Simulation summary

Ba8HfTi7O24 [I4mm], neutral vacancy on the oxygen sublattice (V_O), 8d site (0.25, 0, 0.12), O-rich conditions by r²SCAN => defect formation energy 5.10 eV
spinel MgSc2Se4 [Fd-3m], Br on Se's site by r²SCAN with HSE06 band edges => donor level (+/0) above Ev 2.00 eV, donor ionization energy (+/0) 0.03 eV
3R-MoTe2, rhenium replacing molybdenum (Re_Mo) by r²SCAN+rVV10 with HSE06 band edges => unpaired-spin count for q = +1 0.00, unpaired-spin count for q = 0 1
SnS2 [Fd-3m], tin antisite on the sulfur site (Sn_S) by r²SCAN with HSE06 band edges (remark: further charges may be stable) => transition level (4+/2+) above Ev 1.27 eV, transition level (4+/2+) below Ec 0.80 eV, transition level (2+/0) above Ev 1.72 eV, transition level (2+/0) below Ec 0.35 eV, transition level (0/2-) above Ev 2.06 eV, transition level (0/2-) below Ec 0.01 eV
Li2(OH)I [Pnma], chlorine replacing oxygen (Cl_O), growth conditions most conducive to defect formation by r²SCAN with HSE06 band edges => E_form (EF at midgap) 3.06 eV
Sc4SeS2 [R-3m], (0001) slab, Sc-terminated, with S beneath by r²SCAN => direction-averaged surface stress (tensile positive) 0.6 N/m
SiAs4Se8 [F-43m], neutral As vacancy, As-rich by r²SCAN+rVV10 => formation energy of the unrelaxed defect 2.61 eV
Sn2TeSe3 [Pm] by r²SCAN+rVV10 => layer thickness z_max − z_min from atomic coordinates 3.38 Å, layer-to-layer distance in the crystal 6.37 Å, shortest distance between atoms in adjacent layers 3.76 Å
hexagonal Mn3Sn [P6_3/mmc], dilute limit of Ba doping by r²SCAN (remark: it replaces Mn; with a chemical potential of 0.0 eV for the replaced atom) => heat of solution ΔH_sol from the pure element 2.84 eV
In4SbAs3 [P-43m], dilute limit of V doping by r²SCAN+rVV10 (remark: it replaces In; with a chemical potential of -0.4 eV for the replaced atom) => heat of solution ΔH_sol from the pure element 0.30 eV
rhombohedral LaAlO3, interstitial hydrogen atom (H_i) by r²SCAN with HSE06 band edges (remark: further charges may be stable) => transition level (+/-) above Ev 4.20 eV, transition level (+/-) below Ec 1.12 eV
LiCaTmF6 [P4_2nm], fluorine interstitial (F_i), growth conditions most conducive to defect formation by r²SCAN with HSE06 band edges => formation energy at the VBM for charge state +1 0.29 eV, formation energy at the VBM for charge state 0 1.76 eV, formation energy at the VBM for charge state -1 2.75 eV
Ni2AlO4 [Fd-3m] by r²SCAN+U => formation energy per atom -1.88 eV per atom
La2Pd2O5 [P42/m], La on Pd's site, in the growth that favours it most by r²SCAN with HSE06 band edges (remark: further charges may be stable) => E_form (EF at midgap) 2.17 eV
La3C3Cl2 [P2_1/c], (010) slab, C-terminated, with Cl beneath by r²SCAN => direction-averaged surface stress (tensile positive) 0.0 N/m
In2GaF5 [C2/c], interstitial hydrogen atom (H_i), growth conditions most conducive to defect formation by r²SCAN+rVV10 with HSE06 band edges => formation energy at the VBM for charge state +1 0.15 eV, formation energy at the VBM for charge state -1 2.93 eV
Cu2GeS3 [Imm2], dilute limit of As doping by r²SCAN (remark: it replaces S) => solution energy at the solubility limit 0.19 eV, ΔV on adding the solute 4.3 Å³ per solute atom
Cd5TeS4 [I-4m2], (100) slab, Cd5TeS4-terminated, with Cd5TeS4 beneath by r²SCAN+rVV10 => position of filled surface states above the valence band edge 0.17 eV, direction-averaged surface stress (tensile positive) 0.2 N/m
MnV2S6 [C2/m] by r²SCAN+rVV10 => energy cost of exfoliation per unit area (ΔE_exf) 20.8 meV Å⁻², E_exf per atom 65 meV per atom, exfoliation energy from a more stable stacking 22.5 meV Å⁻², monolayer DOS at EF 0.12 per eV per atom, single-layer band overlap 0.05 eV
Ba4TeSe2S [Imma], (110) slab, Ba4TeSe2S-terminated, with Ba4TeSe2S beneath, from the bulk band edges by HSE06 => E_vac − E_VBM 4.81 eV
YOF, B migration by the interstitial mechanism, rhombohedral, charge +3 by RPA+ on HSE06's orbitals (remark: In r2SCAN a form with the displaced host atom further from the guest, or the host further rearranged, lies up to 0.2 eV below the lowest compact form; In r2SCAN the search met a form with two or more host atoms on other elements' sites, 1.2 eV under the path's top; this method missed its lab check) => E_mig (within the (0 0 1) plane) 1.02 eV
CaP [P-62m], S on P's site, site 4h at 1/3 2/3 0.2, in the growth that favours it most by r²SCAN with HSE06 band edges (remark: further charges may be stable) => formation energy at the VBM for charge state +1 1.48 eV, formation energy at the VBM for charge state 0 1.31 eV, formation energy at the VBM for charge state -1 1.45 eV
AgAuF4 [I4/mcm], (001) slab, terminated by half a plane of Au, with 2 F beneath, from the bulk band edges by r²SCAN => E_vac − E_CBM 6.17 eV
La3SbO7 [Cmcm], (001) surface, ending in 2 O over LaSb, from the bulk band edges by HSE06 => E_vac − E_VBM 6.73 eV
Y5Al [P4/mmm], (100) slab, terminated by half a plane of Y, with Y2Al beneath by r²SCAN => electron work function 3.12 eV
C22H18CuLu2N2O18 [P-1], (01-2) slab, terminated by 2 H, with H (out of HO), half a plane of C, O (out of HO), O and C3H beneath, from the bulk band edges by r²SCAN+rVV10 => E_vac − E_CBM 3.69 eV
HfTe3 [P2_1/m], dilute limit of Sn doping by r²SCAN+rVV10 (remark: it replaces Hf; with a chemical potential of -2.89 eV for the replaced atom) => heat of solution ΔH_sol from the pure element 0.48 eV
(YxLu1−x)2O3 (x = 0.104) [Ia-3], randomly substituted solid solution by HSE06 => theoretical bandgap 5.38 eV
RbIO4 [I4_1/a], vacancy on the oxygen sublattice (V_O), in equilibrium with the host's decomposition products by r²SCAN with HSE06 band edges (remark: further charges may be stable) => formation energy at the VBM for charge state +1 -1.18 eV, formation energy at the VBM for charge state 0 0.03 eV
MgGe(PO4)2 [C2/m], (11-2) slab, terminated by 2 O, with PO2 beneath by r²SCAN => theoretical forbidden gap width at the crystal surface 3.35 eV
CaLaFe2O6 [Pmn21], (100) surface, ending in 2 O over 2 Fe by r²SCAN => electron work function 5.29 eV
kesterite-type Cu2ZnGeTe4, vacancy on the zinc sublattice (V_Zn) by r²SCAN+rVV10 with HSE06 band edges => acceptor ionization energy (0/-) 0.02 eV, acceptor level (0/-) below Ec 0.53 eV, double acceptor level (-/2-) above Ev 0.08 eV, double acceptor level (-/2-) below Ec 0.46 eV